mercury tin iodide HgSn₂I₄ (R-3m) by r2SCAN+rVV10 shifted to the HSE06 gap -> n(E ⊥ c) at 589 nm 3.00, refractive index along the c axis at 589 nm 3.06
strontium rhodium ruthenium oxide Sr₂RhRuO₆ (R-3) by r2SCAN shifted to the HSE06 gap -> computed energy difference ΔE (absorption onset minus band gap) 0.11 eV, E_onset (direct absorption, α = 10/μm) 1.60 eV, direct optical absorption coefficient α at λ = 589 nm 47 per μm, ideal solar cell efficiency η (thickness L = 0.5 μm, direct absorption) 29.5 %
NiU3O10 (P-1) by r2SCAN+U -> avg. Bader charge (Ni) 1.44 e, avg. Bader charge (U) 3.07 e, avg. Bader charge (O) -1.06 e
GST-225 (Cm) by r2SCAN+rVV10 -> theoretical density 6.14 g/cc [expt.: Ge2Sb2Te5 (trigonal, P-3m1): density 6.35 g/cm³ (single crystal, X-ray density)]